- Cu(111) (clean surface), reaction [C2H3O2]* + Zr(NMe2)4 → NMe2* + [C2H3O2]Zr(NMe2)3* (Zr(NMe2)4 = tetrakis(dimethylamido)zirconium) at a full inhibitor layer of acetic acid (bound by AcOH → C2H3O2* + ½ H2; 6.7 per nm²), less one molecule per cell,, simulation cell cross-section 1.48 nm²: r2SCAN+rVV10 (remark: not checked against measurements) reaction energy from the separated reactants to the adsorbed products -1.14 eV
- Ir_5 on clean β-Mo₂N(001), unreacted adsorbed state: r2SCAN+rVV10 (remark: this method missed its lab check; rests on an intact structure that is metastable against reacting with the surface; the slab's magnetism may be an artefact) energy of the heaped or upright form less the flat-lying form 0.33 eV
- amorphous HfO2 between TiN(001) electrodes with 5.2 more O per nm², O atom (bonded to 4 Hf at 2.03 to 2.54 Å; 0.2 Å from the defect's centre; 4.2 Å into the amorphous HfO2 from the electrode's outer plane) at an O vacancy (4.2 Å into the amorphous HfO2 from the electrode's outer plane) in a stack: r2SCAN ΔSCF (remark: atoms' shifts narrowly missed their lab check; one small model of the interface; the stack has a lower, rebuilt form; includes a wider rearrangement of the stack; atoms move off their sites; the defect has rebonded away from its first site; the oxide's binding energies are probably too high) O 1s binding energy relative to the Fermi level, calibrated to one measured line 530.43 eV
- the gas-phase reaction Ca(NMe2)2 → CaH(NMe2) + MeN=CH2: PBE0-D3(BJ) absolute wavenumber of the transition state's imaginary normal mode 198 cm^-1, TS C-H bond distance (cleaving bond) 2.441 Å, TS Ca-N bond distance (cleaving bond) 2.411 Å, d(Ca-H) of the forming bond in the transition state 2.091 Å
- bare Mo(110), Co atom (in C6H5CoO; bonded to 6 C, and to 2 Mo of the surface) of the adsorbed product of the step CoCp(CO)2 → Co(C5H5)(CO)* + CO*, coverage 0.89 per nm²: RPBE ΔSCF on r2SCAN+rVV10 geometries (remark: not checked against measurements; the product may have lower forms; less sure for a transition metal in a compound) core-level Co 2p3/2 binding-energy shift (relative to Co bonded to 7 C in gaseous CoCp(CO)2, after adding the adsorbate-free surface's work function) -3.02 eV
- 3C-SiC (space group F-43m), Fe_{Si} center, neutral charge state: DFT-HSE06 (remark: from a small supercell, whose images affect the defect strongly) interatomic separation r(Fe-C) for the 4 C atoms closest to Fe 1.89 Å, stretching force constant between iron and each of its 4 nearest carbon atoms 10.3 eV/Å²
- the aqueous cleavage of the Si-Br bond of SiH3-Br by HF2⁻, 3 further explicit waters, etchant at 1 mol/L, associative path: PBE0-D3(BJ)/SMD//B3LYP-D4 (remark: this method missed its lab check) Gibbs free energy of association of the separated reactants into the reactant complex at 25 °C 29.7 kJ mol⁻¹, ΔG(separated reactants → intermediate adduct) at 25 °C -20.2 kJ mol⁻¹, G_rel of the product complex (25 °C, reference: infinitely separated reactants) -42.9 kJ mol⁻¹
- gaseous VBr3, name: vanadium tribromide: ωB97M-V without VV10//ωB97X-D3(BJ) permanent dipole moment 0.43 D
- Mo(N(CH3)2)4 adsorbed on Si-terminated tetragonal MoSi2(112): detailed balance with unit sticking on r2SCAN+rVV10//rev-vdW-DF2 (remark: the same calculation in rev-vdW-DF2 missed its lab check on binding energies; some starts fell apart, so it may be short-lived) log10 of the thermal desorption rate constant k_des in s⁻¹ at 200 °C 0.5, log10 of the thermal desorption rate constant k_des in s⁻¹ at 300 °C 3.8, log10 of the thermal desorption rate constant k_des in s⁻¹ at 400 °C 6.1
- inverse perovskite Sc₃InN, crystal structure from r2SCAN: DFT-PBEsol ρ₀ × λ, isotropic constant electron mean free path 20.2 ×10⁻¹⁶ Ω m²
- sublimation 1/2 Cu2(C15H28N3)2(s) → CuC15H28N3(g) (C15H28N3 has SMILES CN(C)C(=NC1CCCCC1)[N-]C1CCCCC1), molecular solid, P-1, 2 f.u. per primitive cell: rev-vdW-DF2 (remark: this method missed its lab check on differences between like compounds; this functional's sublimation energies depend on the pseudopotentials) static sublimation energy without vibrational contributions 323.9 kJ mol⁻¹, molar enthalpy of sublimation at T = 298 K, taken as the electronic sublimation energy minus 2RT 318.9 kJ mol⁻¹
- bixbyite In2O3 (space group Ia-3), Ga on In's site next to N on O's site, charge -1, C1 symmetry, local vibrational mode: the only one: DFT-r2SCAN (remark: its lab check passed, but had no case like this) isotopic shift in harmonic frequency on replacing the defect's ¹⁴N with ¹⁵N -18.9 cm^-1
- SiF₂N(CH₃)₂_ads → N(CH₃)₂_ads + SiF₂_ads step on the Ru/Si-terminated surface of CsCl-type RuSi(110): rev-vdW-DF2 (remark: this method missed its lab check) forward barrier Ea,fwd, referenced to the adsorbed reactant 1.10 eV
- MgO (space group Fm-3m), P on Mg's site, charge +3, no free-carrier scattering, 1e20 defects/cm³: PBEsol (partly with r2SCAN force constants) + T-matrix and Boltzmann transport (remark: the same calculation in r2SCAN missed its lab check on dopants that give free carriers) average mass-only phonon-defect scattering rate at 2 THz 0.0078 ns⁻¹, average mass-only phonon-defect scattering rate at 3 THz 0.045 ns⁻¹, average mass-only phonon-defect scattering rate at 4 THz 0.17 ns⁻¹, average mass-only phonon-defect scattering rate at 6 THz 1.6 ns⁻¹, average mass-only phonon-defect scattering rate at 8 THz 15 ns⁻¹, average mass-only phonon-defect scattering rate at 12 THz 5.3 ns⁻¹
- SiH2(NEt2)2 adsorbed on Ru(0001), with a quarter layer of O in hcp hollows (2×2), molecular adsorption, coverage 0.57 nm⁻²: vdW-DF2 (remark: not checked against measurements; partly dissociated, with a bond stretched by over 18%; at best metastable, as a reacted form is lower in r2SCAN+rVV10; a bond of the surface opens) ΔE_ads (negative means binding) -0.99 eV
- amorphous mixed oxide of indium, gallium and zinc in the atomic proportions 2:1:3, O atom (bonded to 2 In and 2 Zn; 2.85 Å from the defect) at interstitial H (charge +1; as a hydroxyl; nearest metals In at 2.3 Å, Zn at 2.5 Å, In at 2.6 Å, Zn at 3.0 Å and In at 3.1 Å): DFT-r2SCAN (remark: not checked against measurements; a learned potential made the glass; without the cell's charged background, about 0.2 eV higher per unit of positive charge; with the core hole its sign may differ) initial-state contribution to the O 1s binding energy shift from the average over O atoms in the defect-free film 0.25 eV, initial-state oxygen 1s core-electron binding energy minus that of the same atom without the defect 0.17 eV